DFT results

1. ordered PbS0.5Se0.5, sheet, biaxial in-plane strain ε = +0.75%: GGA-PBEsol (remark: doubtful) ionization energy 4.5 eV
2. In4Ga2Se5S, sheet, biaxial in-plane strain ε = -0.75%: PBE0@PBE (remark: doubtful) ionization energy 6.9 eV
3. Sc2SeTe2, sheet, in-plane uniaxial ε = +2.4%, ⊥ shortest lattice translation, other dimensions kept constant: GGA-PBEsol ionization energy 5.3 eV
4. GST124, sheet: HSE06 (remark: doubtful: the step to a band edge, which was taken from another method's bands, may not hold here) ionization energy 5.1 eV
5. ZrSnS4, sheet, on the lattice of ZrSnSe4: GGA-PBE ionization energy 6.7 eV
6. Ga6TeSe2S3, sheet, +1.6% uniaxial strain along the shortest lattice vector: GGA-PBEsol (remark: doubtful) ionization energy 6.0 eV
7. TiSn2S6, sheet, biaxial in-plane strain ε = +2.25%: GGA-PBEsol ionization energy 6.6 eV
8. gallium telluride, sheet, biaxial in-plane strain ε = -1.2%: GGA-PBE ionization energy 5.3 eV
9. ordered GaSe0.5S0.5, sheet, biaxial in-plane strain ε = -1%: r²SCAN (remark: doubtful) ionization energy 6.3 eV
10. W2Se3S, sheet, +3% uniaxial strain along a shortest lattice vector: WC ionization energy 5.4 eV
11. ordered W0.5Mo0.5S2, sheet, in-plane uniaxial ε = +1.5%, ⊥ shortest lattice translation, other dimensions kept constant: LDA ionization energy 6.0 eV
12. Bi2Sb2SeTe5, sheet, +3% uniaxial strain along a shortest lattice vector, other dimensions held: GGA-PBEsol ionization energy 5.3 eV